Calculated properties

| Crystal | Symmetry | Method | Formation energy from the elements [eV atom⁻¹] |
|---|---|---|---|
| Pt3Te8 | #164 | r2SCAN | -0.3 |
| Ag2Ge13O24 | P2/m | r2SCAN | -1.6 |
| CuSc15O16(SeO3)8 | P1 | r2SCAN | -2.6 |
| Mo2Te3 | #12 | rev-vdW-DF2 | -0.1 |
| Cu2O11Re2Ta2Te2 | #139 | r2SCAN | -1.7 |
| Bi2STe2 | #166 | HSE06+D3 | -0.3 |
| Hf4Ta4GeSi8As3SeS3 | P4mm | r2SCAN | -0.8 |
| gallium oxide chloride | #29 | optB86b-vdW | -1.7 |